First-principles data

We ran rev-vdW-DF2 on SiClCH2CHCH2* on NiSi(010) (Ni/Si termination, cell with b < a < c) (remark: this method missed its lab check) and found that its formation energy (against CH4(g), SiH4(g), HCl(g) and H2(g)) is -0.23 eV.
When the (Mg_{Al}–C_{O}) defect complex in sapphire (alumina) (in its lowest form at each charge) is calculated with HSE06 (remark: not checked against measurements), the relaxation volume (charge +1, Fermi level at the valence band top) is 8.4 Å³, the relaxation volume (charge +1, Fermi level at the conduction band bottom) is 16.7 Å³, the slope of the formation energy with tensile biaxial strain in the (001) plane (charge +1, Fermi level at the valence band top) is -219 meV/%, the slope of the formation energy with tensile strain under uniaxial stress along [100] (charge +1, Fermi level at the valence band top, minimum over orientations) is -179 meV/% and the slope of the formation energy with tensile strain under uniaxial stress along [100] (charge +1, Fermi level at the valence band top, maximum over orientations) is -24 meV/%.
When the reaction Co(tmeda)Cl2(g) + 3 SiH3N(CH3)2(g) → CoSi2(s) + tmeda(g) + 3 HN(CH3)2(g) + SiCl2(g) + 3 H2(g) (tmeda: tetramethylethylenediamine) is calculated with rev-vdW-DF2 (remark: this method missed its lab check, putting depositions too far uphill), the electronic reaction energy is -0.59 eV, the reaction free energy with each gas at 1 bar (200 °C) is -2.93 eV, the reaction free energy with each gas at 1 bar (300 °C) is -3.40 eV and the reaction free energy with each gas at 1 bar (400 °C) is -3.87 eV.
When an O atom (of a hydroxyl; neighbours Zn at 2.07 Å (which has 4 O), In at 2.27 Å (6 O), In at 2.37 Å (6 O); H at 0.970 Å; 0.97 Å from the defect) at interstitial H (charge +1; as a hydroxyl; nearest metals Zn at 2.4 Å, In at 2.7 Å, In at 2.7 Å, In at 2.8 Å and Zn at 2.9 Å) in amorphous In-Ga-Zn-O (In:Ga:Zn = 2:1:2) is calculated with r²SCAN (remark: such values missed their lab check; a learned potential made the glass), the quadrupole coupling C_Q of ¹⁷O is -5.93 MHz and the field-gradient asymmetry η is 0.40.